Simulation summary

NH-precovered Mo(110) (7.1 NH per nm²) with adsorbed NH2NH (1.12 nm² of surface per periodic cell) was studied in rev-vdW-DF2 (remark: this method missed its lab check on clean surfaces; the layer rearranges into a lower form than its reference; the layer has a lower arrangement that the search missed; the search may have missed a lower arrangement of the layer), where its E_f (vs. NH3(g), H2(g)) equals 0.23 eV and its adsorption energy relative to that on the clean surface (positive = destabilized) equals 0.61 eV. cyclo-C(CH2CH3)CH2CH2CH2CHCH adsorbed on Ru(0001) was studied in r2SCAN+rVV10//rev-vdW-DF2 (remark: the same calculation in rev-vdW-DF2 missed its lab check), where its E_f (vs. CH4(g), H2(g)) equals 5.26 eV. B2/NbSi2(10-12) (Si-terminated) was studied in optB88-vdW//rev-vdW-DF2 (remark: the same calculation in rev-vdW-DF2 missed its lab check), where its E_f (vs. BH3(g), H2(g)) equals -1.36 eV. N_O in low-density a-InGaZnO4 (5.53 g/cm³) (replacing O that was bonded to In at 2.13, 2.16, 2.22 and 2.34 Å, Fermi energy at the conduction band edge, with respect to ½N2 and ½O2) was studied in r2SCAN meta-GGA (remark: a learned potential made the glass; not checked against measurements, and a related check on crystals missed; a single hole may be bound too weakly; one site in one model), where its formation energy of the defect in the 0 charge state equals 4.70 eV. Within RPBE//rev-vdW-DF2, SiH2I adsorbed on Ni-terminated δ-Ni2Si(100) (axes b < a < c) (remark: the same calculation in rev-vdW-DF2 missed its lab check; a pose with a barely broken bond is lower; some starts fell apart, so it may be short-lived) is found to have an E_form (ref. SiH4(g), HI(g), H2(g)) of -2.10 eV. surface-bound N(CH3)2 on (10-11)-oriented hexagonal MoSi2 with silicon termination was studied in r2SCAN+rVV10//rev-vdW-DF2 (remark: the same calculation in rev-vdW-DF2 missed its lab check), where its E_form (ref. CH4(g), NH3(g), H2(g)) equals 0.92 eV. Within HISS, hydrogen interstitial close to the amorphous Al2O3/amorphous InGaZn4O7 interface (depth of 2.2 Å in amorphous InGaZn4O7 from interface 1, 1 O neighbor(s) in charge state +1, 2 Ga neighbor(s) in charge state -1, E_F = E_VBM of a-InGaZn4O7, referenced to molecular H2) (remark: one site in one model; not checked against measurements) is found to have a formation energy, charge state +1 of -3.46 eV, a formation energy, charge state 0 of 2.78 eV and a formation energy, charge state -1 of 4.83 eV. C2 adsorbed on Co/Si-terminated CoSi(100) precovered with 13.7 Si per nm² (1.17 nm² cell) was studied in optB88-vdW//rev-vdW-DF2 (remark: the same calculation in rev-vdW-DF2 missed its lab check on clean surfaces; the surface itself rearranges; the layer rearranges into a higher form than its reference, and a lower one may exist), where its E_f (vs. CH4(g), H2(g)) equals 4.13 eV and its adsorption energy relative to that on the clean surface (positive = destabilized) equals 0.14 eV. adsorbed BH2 on Rh(111) with preadsorbed Cl at 4.0 atoms/nm² (1.01 nm² of surface per periodic cell) was studied in RPBE//rev-vdW-DF2 (remark: the same calculation in rev-vdW-DF2 missed its lab check on clean surfaces), where its E_f (vs. BH3(g), H2(g)) equals -1.51 eV and its adsorption energy relative to that on the clean surface (positive = destabilized) equals 0.32 eV. an O vacancy near the interface of amorphous SiO2 on amorphous InGaZnO4 (model 2) (2.1 Å into the amorphous InGaZnO4 from interface 2, at a site bonded to 1 Ga + 2 In + 1 Zn, Fermi level at the VBM of amorphous InGaZnO4, against O2 molecules) was studied in r2SCAN meta-GGA (remark: one site in one model; not converged with the cell's size; a lower structure may be missing; not checked against measurements), where its formation energy, charge state +2 equals -0.43 eV. interstitial O in non-crystalline In-Zn oxide of metal ratio In:Zn = 2:1 (at a site where it rests at charge 0 as a peroxide ion, with O bonded to In at 2.07 Å, In at 2.37 Å, and O bonded to Zn at 2.02 Å, In at 2.26 Å, In at 2.28 Å, Fermi level at the conduction band minimum, against ½O2) was studied in HSE06 (relaxed in HSE06) (remark: a learned potential made the glass; not checked against measurements, and a related check on crystals missed; one site in one model), where its formation energy of the defect in the 0 charge state equals 1.03 eV. CH3C(O)2N on Cu(111) was studied in rev-vdW-DF2 (remark: this method missed its lab check; some starts fell apart, so it may be short-lived), where its formation energy relative to CH4(g), NH3(g), H2O(g) and H2(g) equals 4.70 eV. Within r2SCAN meta-GGA, interstitial Cl in non-crystalline Ga-Zn oxide of metal ratio Ga:Zn = 2:1 (site where it sits as a chloride ion in charge state -1, Cl bonded to Ga at 2.26 Å and Zn at 2.55 Å, E_F at the CBM, relative to ½Cl2) (remark: a learned potential made the glass; not checked against measurements; one site in one model; includes a lasting rearrangement of the glass) is found to have a formation energy of the defect in the -1 charge state of -0.48 eV. TiI adsorbed on Si-terminated C54-TiSi2(111) was studied in RPBE//rev-vdW-DF2 (remark: the same calculation in rev-vdW-DF2 missed its lab check), where its formation energy (reference species: Ti(s), HI(g), H2(g)) equals -2.18 eV. interstitial O in non-crystalline In-Zn oxide of metal ratio In:Zn = 5:1 (peroxide configuration when the defect charge is 0, one O coordinated to In at 2.11 and 2.17 Å, the other to In at 2.12 and 2.16 Å, Fermi energy at the conduction band edge, relative to ½O2) was studied in HSE06 hybrid DFT (remark: a learned potential made the glass; not checked against measurements, and a related check on crystals missed; a single hole may be bound too weakly; one site in one model; includes a lasting rearrangement of the glass; a lower form of another sort isn't counted), where its formation energy of the defect in the -1 charge state equals 1.17 eV. an O vacancy near the interface of monoclinic HfO2(001) on amorphous SiO2 (3.5 Å into the amorphous SiO2 from interface 2, at a site bonded to 2 Si, Fermi level at the VBM of monoclinic HfO2, against O2 molecules) was studied in r2SCAN meta-GGA (remark: one site in one model; not checked against measurements), where its formation energy, charge state +1 equals 4.67 eV and its formation energy, charge state 0 equals 5.14 eV. Within HSE06 hybrid DFT, fluorine incorporated in place of oxygen in an amorphous In-Zn-O network (In-to-Zn ratio of 1 to 2) (replacing O that was bonded to In at 2.11, 2.13, 2.26 and 2.32 Å, Fermi energy at the conduction band edge, with respect to ½F2 and ½O2) (remark: a learned potential made the glass; not checked against measurements; one site in one model; the ion has left its site, so it's more like an interstitial near a neutral vacancy; includes a lasting rearrangement of the glass) is found to have a formation energy of the defect in the -1 charge state of 0.31 eV. Within HSE06 hybrid DFT, interstitial H near the interface of SiO2 on the polar faces of 4H-SiC (model 3) (5.0 Å into the 4H-SiC from interface 1, the Si face, (0001), of 4H-SiC against SiO2, bonded to 1 C + 1 Si at charge +1, bonded to 4 Si at charge -1, Fermi level at the VBM of 4H-SiC, against H2 molecules) (remark: one site in one model; not checked against measurements) is found to have a formation energy, charge state +1 of 0.45 eV and a formation energy, charge state 0 of 3.01 eV. a peroxide center from intrinsic hole trapping (q = +2) in amorphous indium-gallium-zinc oxide with a metal atom ratio of 2:3:1 (on atoms within a few Å of an O site at the top of the valence band, originally bonded to Ga at 1.79 Å, In at 2.06 Å, Fermi level at the conduction band minimum, against the perfect film) was studied in r2SCAN meta-GGA (remark: a learned potential made the glass; not checked against measurements, and a related check on crystals missed; one site in one model), where its formation energy of the defect in the +2 charge state equals 2.53 eV. Al(CH3)Cl adsorbed on W(110) was studied in rev-vdW-DF2 (remark: this method missed its lab check; a bond is so stretched that an adsorbate may be little more than its pieces; some starts fell apart, so it may be short-lived), where its formation energy relative to Al(s), CH4(g), HCl(g) and H2(g) equals -2.43 eV. Hf(NH)Cl3 adsorbed on the Hf/N-terminated HfN(100) surface was studied in rev-vdW-DF2 (remark: this method missed its lab check), where its formation energy relative to Hf(s), HCl(g), NH3(g) and H2(g) equals -9.04 eV. Within optB88-vdW//rev-vdW-DF2, the SiH2CH3–ScSi(010) adsorption system (scandium/silicon surface termination, Miller indices in the c < a < b setting) (remark: the same calculation in rev-vdW-DF2 missed its lab check; the program warned about an electronic state) is found to have an E_form (ref. CH4(g), SiH4(g), H2(g)) of -0.71 eV. Within RPBE//rev-vdW-DF2, adsorbed CH2C(C)NH2 on β-phase Mo2N(001) with a mixed Mo–N termination (remark: the same calculation in rev-vdW-DF2 missed its lab check; the program warned about an electronic state) is found to have an E_form (ref. CH4(g), NH3(g), H2(g)) of 3.45 eV. Cl interstitial in 4:1:1 (In:Ga:Zn) amorphous In-Ga-Zn oxide (at a site where it rests at charge -1 as a chloride ion, with Cl bonded to Ga at 2.57 Å, Zn at 2.72 Å, Zn at 2.82 Å, In at 2.82 Å, Fermi level at the conduction band minimum, against ½Cl2) was studied in HISS (remark: a learned potential made the glass; not checked against measurements; one site in one model), where its formation energy of the defect in the -1 charge state equals -0.99 eV.